Simulation summary

amorphous SiO2 with 4.1 OH/nm², band of the rock of CH3 bonded to C (mixed with the rock of CH2 bonded to C and O; the 3rd highest in wavenumber of 3 such; one mode per cell) at the reacting site after the step O-H* + SiMe3(OEt) → O-SiMe2(OEt)* + CH4, simulation cell of 1.5 nm² by rev-vdW-DF2 (remark: not checked against measurements; one small patch, and a learned potential made the glass; the product may have lower forms) → out-of-plane IR intensity per cell 0.5 km/mol
H/Si(001)-(2×1), band of the Si-H stretch of SiH bonded to three Si (one mode per cell) at the reacting site before the step H* + H* → H2(g) (at neighbouring atoms of two dimers in one row (Si-H and Sn-H)), simulation cell of 2.4 nm² by r2SCAN+rVV10 (remark: not checked against measurements) → out-of-plane IR intensity per cell 15 km/mol
β-Si3N4(0001) covered with NH2 (6.0 nm⁻²) and NH (6.0 nm⁻²), band of the scissor of NH2 bonded to Si (one mode per cell) at the reacting site before the step N-H* + N-HfCl3* → (N)2HfCl2* + HCl (earlier: HfCl4 binds at N-H and loses Cl as HCl), simulation cell of 1.5 nm² by r2SCAN+rVV10 (remark: not checked against measurements) → out-of-plane IR intensity per cell 25 km/mol